gaseous Ge(NH2)3⁺, singlet, cation of: triamidogermanium by ωB97X-D3(BJ) -> Ge Hirshfeld charge 0.77 e, Hirshfeld q(NH2) per ligand 0.08 e
cubic TaN(100) + 10.4 Cl/nm² (adsorbed on the bare surface), 0.77 nm² cell by r2SCAN+rVV10 (remark: a rebuilt layer, which a real surface needn't reach; r2SCAN+rVV10's magnetism here may be an artefact; the slab may be too thin; the starting surface has a lower form) -> avg. Bader partial charge, added Cl on 1 Ta -0.54 e, average Cl-Ta distance for added Cl with 1 bonded Ta neighbors 2.306 Å
decomposition of chemisorbed or physisorbed CO2 to surface-bound CO and O on Al/Rh-terminated RhAl(110) by RPBE//rev-vdW-DF2 (remark: not checked against measurements) -> reaction energy relative to isolated adsorbed species, without coadsorbate interactions -1.28 eV
amorphous indium gallium zinc oxide with an atomic ratio of In:Ga:Zn = 4:2:3, Ga atom (bonded to 4 O; 2.80 Å from the defect) at interstitial H (charge -1; as H on metal; nearest metals In at 1.9 Å, Ga at 2.0 Å, Ga at 2.1 Å, Ga at 2.8 Å and Zn at 3.4 Å) by HSE06 on r2SCAN geometries (remark: such values missed their lab check; a learned potential made the glass; usually not the lowest form at this charge) -> ⁷¹Ga C_Q 16.8 MHz
HCl adsorbed at the bare (110) facet of InP, coverage 0.68 per nm², reacted: split into Cl (on In) and H (on P), 1 Cl-H bond opened by ωB97M-V//r2SCAN+rVV10 (remark: the same calculation in r2SCAN+rVV10 missed its lab check; other products may be lower) -> E_ads for reactive adsorption from the gas phase (negative if exothermic) -1.39 eV
m-ZrO2(-111), clean surface, reaction Zr(CF3COO)* + CF3COOH(g) → Zr(CF3COO)2* + H* (on O) at a top Zr atom (originally bonded to 6 O), 1.33 nm² cell by HSE06-D3(BJ)//r2SCAN+rVV10 (remark: not checked against measurements; a state may be metastable) -> ΔE_rxn for the ligand-uptake step -2.04 eV
HCl on freestanding 1L-WS2, coverage 0.72 per nm², intact by r2SCAN+rVV10 -> deformation energy of the substrate 0.00 eV, E_def(adsorbate) 0.00 eV, adsorbate-surface interaction energy E_int at the adsorbed geometry -0.16 eV, Ec^nl contribution to E_ads -0.09 eV, zero-point vibrational energy difference upon adsorption 0.02 eV, maximum adsorbate vibrational wavenumber (harmonic approximation) 2825 cm^-1
orthorhombic titanium monosilicide [Pnma], stoichiometric crystal by RPBE + transition-state theory with r2SCAN vibrations (remark: the same calculation in r2SCAN missed its lab check on diffusion in compounds; leaves out a mechanism that could be faster; a lower path may exist) -> activation energy for net-transport (non-tracer) diffusion of whole formula units along the b axis at 300 °C 4.68 eV, log10 of the mass-transport (not tracer) diffusion coefficient of whole formula units in cm²/s at 100 °C along the b axis -62.9, log10 of the mass-transport (not tracer) diffusion coefficient of whole formula units in cm²/s at 300 °C along the b axis -40.8, log10 of the mass-transport (not tracer) diffusion coefficient of whole formula units in cm²/s at 400 °C along the b axis -34.7